Simulation summary

Formula  Space group  System  Functional  Remark  Result
CHCCHCH(O)CC adsorbed on the Rh (100) facet  -  -  rev-vdW-DF2  this method missed its lab check  ΔEf (vs. CH₄(g), H₂O(g), H₂(g)) 6.51 eV
rutile SnO₂  P4₂/mnm, tetragonal  sulfur replacing oxygen, net spin moment: 0 μB for charge +2, 1 μB for charge +1, metastable defect configuration for charge +2  DD-r²SCAN  one charge is never the lowest (negative U)  configuration coordinate displacement ΔQ for the +2/+1 transition 7.10 amu^½ Å; max. atomic displacement, +2/+1 0.77 Å
amorphous In-Zn oxide (In:Zn = 1:1)  -  Zn atom (bonded to 4 O; 2.79 Å from the defect) at interstitial H (charge -1; as a hydroxyl; nearest metals Zn at 2.4 Å, Zn at 2.5 Å, Zn at 2.8 Å, Zn at 2.8 Å and Zn at 2.8 Å)  HSE06 on r²SCAN geometries  such values missed their lab check; a learned potential made the glass; it may ionize in a larger cell; metals trap two of the electrons, and in HSE06 such forms are almost never as stable as charge +1  nuclear quadrupole coupling constant C_Q of ⁶⁷Zn -17.0 MHz
amorphous indium-gallium oxide (1:5 In:Ga)  -  Ga atom (bonded to 5 O; 2.52 Å from the defect) at interstitial H (charge +1; as a hydroxyl; nearest metals Ga at 2.4 Å, Ga at 2.5 Å, Ga at 2.6 Å, Ga at 3.0 Å and Ga at 3.4 Å)  HSE06 on r²SCAN geometries  such values missed their lab check; a learned potential made the glass  C_Q (e²qQ/h) of ⁷¹Ga 28.5 MHz